Computed values

Formula & Symmetry & Case & Method & Remark & Result \\
\hline
ordered AlAs$_{0.5}$Sb$_{0.5}$ & P1 & neutral Vac$_{\mathrm{Sb}}$ (site 3 of 3), calculated in a cell of 24 atoms & HSE & doubtful & total spin moment m$_s$ of the cell 0.000 μB; maximum site-projected spin moment 0.000 μB \\
Ti$_2$SnS$_6$ & P$\bar{3}$m1 & Bi$_{\mathrm{S}}$ (site 1 of 3), doped with 16.7% bismuth & GGA-PBE & doubtful & total spin moment m$_s$ of the cell 0.089 μB; maximum site-projected spin moment 0.057 μB \\
Sr$_2$Na$_2$CS & P$\bar{6}$ & neutral Vac$_{\mathrm{Na}}$ (6-fold site), calculated in a cell of 36 atoms & revPBE+D3(BJ) & - & total spin moment m$_s$ of the cell 1 μB; maximum site-projected spin moment 0.403 μB \\
α-CdSO4 & Pmn21 & P substituting for O (site 3 of 3), 1 in 16 & DFT-LDA & - & total spin moment m$_s$ of the cell 1 μB; maximum site-projected spin moment 0.897 μB \\
Fe$_2$BiScO$_6$ & R3 & Ni$_{\mathrm{Fe}}$ (3-fold site), 1 of 8 replaced & GGA-PBE & doubtful: the moment doesn't fit the electron count, so bands are partly filled on this k-mesh & total spin moment m$_s$ of the cell 2.148 μB; maximum site-projected spin moment 3.710 μB \\
ordered Ge$_{1.5}$Si$_{1.5}$N$_4$ & P$\bar{6}$ & neutral Vac$_{\mathrm{Ge}}$, calculated in a cell of 28 atoms & GGA-PBEsol & - & total spin moment m$_s$ of the cell 3.938 μB \\
ordered In$_{0.8}$Al$_{0.2}$P & Cm & neutral Vac$_{\mathrm{P}}$ (site 1 of 5), calculated in a cell of 30 atoms & GGA-PBEsol & doubtful: the moment doesn't fit the electron count, so bands are partly filled on this k-mesh & total spin moment m$_s$ of the cell 0.500 μB; maximum site-projected spin moment 0.054 μB \\
ordered Mg$_{0.75}$Zn$_{0.25}$F$_2$ & Immm & neutral Vac$_{\mathrm{F}}$ (site 1 of 3), calculated in a cell of 36 atoms & PBE+D3 & doubtful & total spin moment m$_s$ of the cell 0.000 μB; maximum site-projected spin moment 0.000 μB \\
CsAs$_4$F$_{13}$ & I$\bar{4}$ & O$_{\mathrm{F}}$ (site 2 of 4), 1 of 26 replaced & r²SCAN & - & total spin moment m$_s$ of the cell 1 μB; maximum site-projected spin moment 0.156 μB \\
Ga3Al2P4As & Imm2 & neutral Ga vacancy (next to 1 As and 3 P), 30-atom cell & HSE & doubtful & total spin moment m$_s$ of the cell 0.000 μB; maximum site-projected spin moment 0.001 μB \\
half-Heusler BiCoHf & - & Fe$_{\mathrm{Co}}$, 1 of 8 replaced & GGA-PBEsol & doubtful: the moment doesn't fit the electron count, so bands are partly filled on this k-mesh & total spin moment m$_s$ of the cell 0.788 μB; maximum site-projected spin moment 0.629 μB \\
CrCuO$_2$ & C2/m & neutral Cr$_{\mathrm{Cu}}$, calculated in a cell of 32 atoms & GGA-PBEsol & - & total spin moment m$_s$ of the cell 5 μB \\
ordered Cd$_{0.5}$Zn$_{0.5}$Ga$_2$O$_4$ & F$\bar{4}$3m & neutral Cd$_{\mathrm{Ga}}$, calculated in a cell of 28 atoms & DFT-LDA & doubtful: the moment doesn't fit the electron count, so bands are partly filled on this k-mesh & total spin moment m$_s$ of the cell 0.519 μB; maximum site-projected spin moment 0.131 μB \\
PtNiF$_6$ & R$\bar{3}$ & neutral Vac$_{\mathrm{Pt}}$, calculated in a cell of 32 atoms & WC & - & total spin moment m$_s$ of the cell 6 μB; maximum site-projected spin moment 1.578 μB \\
zinc-blende AlP & - & neutral Vac$_{\mathrm{Al}}$, calculated in a cell of 32 atoms & GGA-PBE & doubtful: the moment doesn't fit the electron count, so bands are partly filled on this k-mesh & total spin moment m$_s$ of the cell 1.889 μB; maximum site-projected spin moment 0.346 μB \\
ordered Ga$_{0.5}$Al$_{1.5}$O$_3$ & R3 & Cd$_{\mathrm{Ga}}$, 1 of 4 replaced & r²SCAN & - & total spin moment m$_s$ of the cell 1 μB; maximum site-projected spin moment 0.116 μB \\
AlN & Fm$\bar{3}$m & Sn$_{\mathrm{Al}}$, 1 of 16 replaced & SCAN & doubtful: the moment doesn't fit the electron count, so bands are partly filled on this k-mesh & total spin moment m$_s$ of the cell 0.594 μB; maximum site-projected spin moment 0.247 μB \\
Al$_2$TiYO$_6$ & R3 & Pb$_{\mathrm{Al}}$ (site 1 of 2), doped with 12.5% lead & GGA-PBEsol & - & total spin moment m$_s$ of the cell 3 μB; maximum site-projected spin moment 0.861 μB \\
Al$_2$GaAsSb$_2$ & Pm & neutral Vac$_{\mathrm{As}}$ (next to 2 Al and 2 Ga), calculated in a cell of 24 atoms & GGA-PBE & doubtful: the moment doesn't fit the electron count, so bands are partly filled on this k-mesh & total spin moment m$_s$ of the cell 0.781 μB; maximum site-projected spin moment 0.084 μB \\
MgTe & Cmc21 & Bi substituting for Te, under +1.5% of biaxial strain in the (10-10) plane, 1 in 16 & GGA-PBE & - & total spin moment m$_s$ of the cell 0.997 μB; maximum site-projected spin moment 0.294 μB \\
smithsonite (ZnCO$_3$) & - & neutral Vac$_{\mathrm{Zn}}$, calculated in a cell of 40 atoms & r²SCAN & - & total spin moment m$_s$ of the cell 2 μB; maximum site-projected spin moment 0.116 μB \\
CrInO$_2$Cl$_2$ & Pmm2 & Sn$_{\mathrm{Cr}}$, 1 of 4 replaced & rev-vdW-DF2 & - & total spin moment m$_s$ of the cell 8.001 μB; maximum site-projected spin moment 2.744 μB \\
ordered Sc$_{0.5}$Ga$_{0.5}$N & R$\bar{3}$m & neutral Vac$_{\mathrm{Sc}}$, calculated in a cell of 28 atoms & GGA-PBE & doubtful & total spin moment m$_s$ of the cell 0.259 μB; maximum site-projected spin moment 0.027 μB \\
AlFe$_2$BiO$_6$ & R3 & neutral Fe$_{\mathrm{i}}$, calculated in a cell of 40 atoms & GGA-PBE & doubtful: the moment doesn't fit the electron count, so bands are partly filled on this k-mesh & total spin moment m$_s$ of the cell 2.426 μB; maximum site-projected spin moment 3.717 μB \\
LuAsO4 & I41/amd & Mo substituting for As, 1 in 8 & GGA-PBE & - & total spin moment m$_s$ of the cell 1 μB; maximum site-projected spin moment 0.679 μB \\
ordered W$_{0.5}$Mo$_{0.5}$S$_{1.25}$Se$_{0.75}$ & Cm & In$_{\mathrm{Mo}}$ (next to 5 S and 1 Se), 1 of 4 replaced & PBE+D3(BJ) & doubtful & total spin moment m$_s$ of the cell 0.080 μB; maximum site-projected spin moment 0.024 μB \\
InNaSe$_2$ & R$\bar{3}$m & As$_{\mathrm{Se}}$, 1 of 14 replaced & RPBE & - & total spin moment m$_s$ of the cell 1 μB; maximum site-projected spin moment 0.296 μB \\
ordered WS$_{1.5}$Te$_{0.5}$ & P3m1 & neutral Vac$_{\mathrm{S}}$ (site 3 of 3), calculated in a cell of 24 atoms & PBE+D3(BJ) & doubtful & total spin moment m$_s$ of the cell 0.110 μB; maximum site-projected spin moment 0.027 μB \\
Cd$_3$SeS$_2$ & Imm2 & As$_{\mathrm{S}}$, 1 of 10 replaced & GGA-PBEsol & doubtful: it relaxed to a cell whose proportions differ from the given one's by over 8% & total spin moment m$_s$ of the cell 0.291 μB; maximum site-projected spin moment 0.055 μB \\
ordered Mg$_{0.4}$Zn$_{0.6}$S$_{0.8}$Se$_{0.2}$ & R3m & neutral Vac$_{\mathrm{Zn}}$ (site 3 of 3), calculated in a cell of 40 atoms & vdW-DF2 & doubtful: the moment doesn't fit the electron count, so bands are partly filled on this k-mesh & total spin moment m$_s$ of the cell 1.568 μB; maximum site-projected spin moment 0.342 μB \\
Y2GeSiO7 & Cm & Cl substituting for O (site 1 of 5), 1 in 21 & r2SCAN+rVV10 & - & total spin moment m$_s$ of the cell 1 μB; maximum site-projected spin moment 0.301 μB \\
stannite Cu2HgSnSe4 & I-42m & Mn substituting for Cu, 25% Mn & r²SCAN & doubtful: the moment doesn't fit the electron count, so bands are partly filled on this k-mesh & total spin moment m$_s$ of the cell 4.433 μB; maximum site-projected spin moment 4.226 μB \\